DFT results

We ran LAK on r²SCAN geometries on an O atom (bonded to 2 In and 1 Ga at 1.85 to 2.20 Å) in amorphous oxide with a metal composition of In:Ga:Zn = 1:1:2 (defect-free quenched configuration #4) (remark: such values missed their lab check; a learned potential made the glass) and found that its quadrupole coupling C_Q of ¹⁷O is 4.77 MHz.
We ran HSE06 on r²SCAN geometries on an O atom (bonded to 3 In and 1 Zn; 3.40 Å from the defect) at an O vacancy (charge 0; the missing O was bonded to 3 In and 1 Zn; nearest metals In at 1.7 Å, In at 2.1 Å, Zn at 2.3 Å, In at 2.4 Å and Zn at 3.3 Å) in amorphous oxide with a metal composition of In:Ga:Zn = 4:1:1 (remark: such values missed their lab check; a learned potential made the glass; it may ionize in a larger cell) and found that its quadrupole coupling C_Q of ¹⁷O is 1.96 MHz.
When an O atom (bonded to 3 In and 1 Ga at 1.89 to 2.26 Å) in amorphous InGaZnO4 of low density (5.53 g/cm³) (defect-free, quenched sample 3) is calculated with DFT-r2SCAN (remark: such values missed their lab check; a learned potential made the glass), the quadrupole coupling C_Q of ¹⁷O is 2.14 MHz and the field-gradient asymmetry η is 0.76.
When an O atom (bonded to 2 In and 1 Zn; to 2 In and 2 Zn without the defect; 2.22 Å from the defect) at an O vacancy (charge +2; the missing O was bonded to 3 In and 1 Zn; nearest metals In at 2.0 Å, In at 2.2 Å, In at 2.6 Å, Zn at 2.8 Å and Zn at 2.9 Å) in amorphous In-Zn oxide (In:Zn = 1:3) is calculated with LAK on r²SCAN geometries (remark: such values missed their lab check; a learned potential made the glass; includes a lasting rearrangement of the glass), the quadrupole coupling C_Q of ¹⁷O is 2.34 MHz.
We ran DFT-r2SCAN on an O atom (bonded to 4 In; 3.72 Å from the defect) at interstitial H (charge -1; as H on metal; nearest metals In at 1.8 Å, In at 1.9 Å, Zn at 2.9 Å, In at 3.0 Å and Zn at 3.4 Å) in amorphous ternary oxide containing indium and zinc in a mole ratio of 2 to 1 (remark: such values missed their lab check; a learned potential made the glass; usually not the lowest form at this charge) and found that its quadrupole coupling C_Q of ¹⁷O is -2.54 MHz and its field-gradient asymmetry η is 0.46.
We ran LAK on r²SCAN geometries on an O atom (bonded to 2 In and 2 Ga at 1.91 to 2.55 Å) in amorphous oxide with a metal composition of In:Ga:Zn = 1:3:2 (defect-free quenched configuration #3) (remark: such values missed their lab check; a learned potential made the glass) and found that its quadrupole coupling C_Q of ¹⁷O is 3.68 MHz.
When an O atom (bonded to 1 Ga and 2 Zn; 3.14 Å from the defect) at an O vacancy (charge +2; the missing O was bonded to 1 Ga and 3 Zn; nearest metals Ga at 2.1 Å, Zn at 2.4 Å, Zn at 2.4 Å, Zn at 2.6 Å and Zn at 2.9 Å) in amorphous oxide with a metal composition of In:Ga:Zn = 1:3:6 is calculated with HSE06 on r²SCAN geometries (remark: such values missed their lab check; a learned potential made the glass; includes a lasting rearrangement of the glass), the quadrupole coupling C_Q of ¹⁷O is 5.10 MHz.
We ran DFT-r2SCAN on an O atom (bonded to 1 Ga and 3 Zn; 2.54 Å from the defect) at an O vacancy (charge +2; the missing O was bonded to 1 In and 3 Zn; nearest metals Zn at 2.4 Å, Zn at 2.4 Å, Zn at 2.4 Å, In at 2.6 Å and Zn at 3.1 Å) in amorphous oxide with a metal composition of In:Ga:Zn = 1:1:4 (remark: such values missed their lab check; a learned potential made the glass; includes a lasting rearrangement of the glass) and found that its quadrupole coupling C_Q of ¹⁷O is 1.41 MHz and its field-gradient asymmetry η is 0.71.
We ran HSE06 on r²SCAN geometries on an O atom (bonded to 1 Ga and 3 Zn; 3.64 Å from the defect) at an O vacancy (charge 0; the missing O was bonded to 1 In, 1 Ga and 1 Zn; nearest metals Zn at 1.5 Å, Ga at 1.7 Å, In at 2.1 Å, Ga at 2.9 Å and Zn at 3.5 Å) in amorphous oxide with a metal composition of In:Ga:Zn = 2:1:1 (remark: such values missed their lab check; a learned potential made the glass) and found that its quadrupole coupling C_Q of ¹⁷O is 3.90 MHz.
When an O atom (neighbours Ga at 1.81 Å (which has 4 O), In at 2.15 Å (6 O), In at 2.16 Å (4 O); 2.86 Å from the defect) at an O vacancy holding one H (charge -1; as H on metal; the missing O was bonded to 2 In, 1 Ga and 1 Zn; nearest metals Ga at 2.1 Å, In at 2.1 Å, Zn at 2.4 Å, In at 2.5 Å and In at 3.6 Å) in amorphous In-Ga-Zn oxide (In:Ga:Zn = 3:2:1) is calculated with HSE06 on r²SCAN geometries (remark: such values missed their lab check; a learned potential made the glass; metals trap two of the electrons, and in HSE06 such forms are almost never as stable as charge +1; includes a lasting rearrangement of the glass), the quadrupole coupling C_Q of ¹⁷O is 5.21 MHz and the field-gradient asymmetry η is 0.33.
When an O atom (bonded to 2 In and 2 Zn; 3.10 Å from the defect) at interstitial H (charge -1; as a hydroxyl; nearest metals Zn at 2.4 Å, Zn at 2.5 Å, In at 2.7 Å, Zn at 2.9 Å and Zn at 3.3 Å) in amorphous oxide with a metal composition of In:Ga:Zn = 5:1:6 is calculated with DFT-r2SCAN (remark: such values missed their lab check; a learned potential made the glass; it may ionize in a larger cell; metals trap two of the electrons, and in HSE06 such forms are almost never as stable as charge +1; the sign means little, as η is near 1), the quadrupole coupling C_Q of ¹⁷O is -0.95 MHz and the field-gradient asymmetry η is 1.
When an O atom (neighbours Zn at 2.06 Å (which has 4 O), Zn at 2.07 Å (5 O), In at 2.07 Å (5 O), In at 2.19 Å (5 O); 2.52 Å from the defect) at an O vacancy (charge +2; the missing O was bonded to 3 In and 1 Zn; nearest metals Zn at 2.1 Å, In at 2.4 Å, In at 2.6 Å, In at 2.7 Å and Zn at 2.8 Å) in amorphous ternary oxide containing indium and zinc in a mole ratio of 1 to 1 is calculated with DFT-r2SCAN (remark: such values missed their lab check; a learned potential made the glass), the quadrupole coupling C_Q of ¹⁷O is 2.28 MHz and the field-gradient asymmetry η is 0.75.
When an O atom (bonded to 2 In, 1 Ga and 1 Zn; 2.79 Å from the defect) at interstitial H (charge +1; as a hydroxyl; nearest metals Zn at 2.6 Å, In at 2.8 Å, Zn at 2.8 Å, In at 2.9 Å and Ga at 3.0 Å) in amorphous oxide with a metal composition of In:Ga:Zn = 5:1:3 is calculated with LAK on r²SCAN geometries (remark: such values missed their lab check; a learned potential made the glass; includes a lasting rearrangement of the glass), the quadrupole coupling C_Q of ¹⁷O is -2.20 MHz.
We ran DFT-r2SCAN on an O atom (bonded to 1 In and 2 Zn; 1.58 Å from the defect) at interstitial H (charge +1; as a hydroxyl; nearest metals Zn at 2.4 Å, Zn at 2.6 Å, Zn at 2.6 Å, In at 2.7 Å and In at 2.8 Å) in amorphous In-Zn oxide (In:Zn = 1:2) (remark: such values missed their lab check; a learned potential made the glass) and found that its quadrupole coupling C_Q of ¹⁷O is -4.06 MHz and its field-gradient asymmetry η is 0.74.
We ran DFT-r2SCAN on an O atom (bonded to 1 In, 1 Ga and 1 Zn; 3.81 Å from the defect) at interstitial H (charge -1; as H on metal; nearest metals Zn at 1.7 Å, In at 2.0 Å, Ga at 2.9 Å, Zn at 2.9 Å and Zn at 3.2 Å) in amorphous In-Ga-Zn oxide (In:Ga:Zn = 3:1:2) (remark: such values missed their lab check; a learned potential made the glass; usually not the lowest form at this charge) and found that its quadrupole coupling C_Q of ¹⁷O is 4.54 MHz and its field-gradient asymmetry η is 0.65.
We ran DFT-r2SCAN on an O atom (bonded to 2 In and 2 Zn at 1.98 to 2.22 Å) in amorphous oxide with a metal composition of In:Ga:Zn = 4:2:3 (defect-free quenched configuration #4) (remark: such values missed their lab check; a learned potential made the glass) and found that its quadrupole coupling C_Q of ¹⁷O is -2.88 MHz and its field-gradient asymmetry η is 0.62.